First-principles data

Within PBE0, K5AuO2I2 (Pbam) is found to have a theoretical smallest direct gap of 4.213 eV.